Simulation summary

compound & case & method & remark & result \\
\hline
amorphous ternary oxide containing indium and gallium in a mole ratio of 2 to 1 & 108 O atoms, defect-free, quenched sample 7 & r2SCAN & such values missed their lab check; a learned potential made the glass & mean absolute ¹⁷O NQCC (C_Q) over all O nuclei 3.63 MHz; mean absolute ¹⁷O C_Q of the 55 OM3 sites (M = metal) 4.64 MHz; mean absolute ¹⁷O C_Q of the 52 OM4 sites (M = metal) 2.59 MHz \\
amorphous Ga-Zn oxide (Ga:Zn = 1:2) & 84 O atoms, defect-free, quenched sample 3 & r2SCAN & such values missed their lab check; a learned potential made the glass & mean absolute ¹⁷O NQCC (C_Q) over all O nuclei 3.67 MHz; mean absolute ¹⁷O C_Q of the 37 OM3 sites (M = metal) 4.86 MHz; mean absolute ¹⁷O C_Q of the 47 OM4 sites (M = metal) 2.74 MHz \\
Ga$_2$O$_3$ with an amorphous structure & 108 O atoms, defect-free, quenched sample 8 & HSE06 on r2SCAN geometries & such values missed their lab check; a learned potential made the glass & mean absolute ¹⁷O NQCC (C_Q) over all O nuclei 5.33 MHz; mean absolute ¹⁷O C_Q of the 102 OM3 sites (M = metal) 5.43 MHz; mean absolute ¹⁷O C_Q of the 5 OM4 sites (M = metal) 3.08 MHz \\
amorphous ternary oxide containing indium and gallium in a mole ratio of 1 to 2 & 108 O atoms, defect-free, quenched sample 8 & HSE06 on r2SCAN geometries & such values missed their lab check; a learned potential made the glass & mean absolute ¹⁷O NQCC (C_Q) over all O nuclei 5.00 MHz; mean absolute ¹⁷O C_Q of the 3 OM2 sites (M = metal) 4.86 MHz; mean absolute ¹⁷O C_Q of the 87 OM3 sites (M = metal) 5.41 MHz; mean absolute ¹⁷O C_Q of the 18 OM4 sites (M = metal) 3.04 MHz \\
amorphous ternary oxide containing indium and zinc in a mole ratio of 1 to 2 & defect-free & LAK on r2SCAN geometries & such values missed their lab check; a learned potential made the glass & ¹⁷O NMR quadrupolar coupling C_Q (mean absolute value, averaged over 7 melt-quench models) 2.40 MHz; ¹⁷O ⟨abs(C_Q)⟩ (min over 7 quenched cells) 2.11 MHz; upper end of the range of mean ¹⁷O C_Q magnitudes across 7 quenched samples 2.57 MHz; 1σ configurational spread of the mean ¹⁷O quadrupole coupling magnitude C_Q among 7 quenched configurations 0.15 MHz; mean magnitude of the ⁶⁷Zn nuclear quadrupole coupling constant C_Q, averaged over 7 quenched samples 20.7 MHz; mean size of the quadrupole coupling C_Q of ⁶⁷Zn, lowest of 7 quenched samples 19.6 MHz \\
amorphous ternary oxide containing indium and gallium in a mole ratio of 1 to 1 & 108 O atoms, defect-free, quenched sample 8 & r2SCAN & such values missed their lab check; a learned potential made the glass & mean absolute ¹⁷O NQCC (C_Q) over all O nuclei 4.10 MHz; mean absolute ¹⁷O C_Q of the 70 OM3 sites (M = metal) 4.81 MHz; mean absolute ¹⁷O C_Q of the 37 OM4 sites (M = metal) 2.73 MHz \\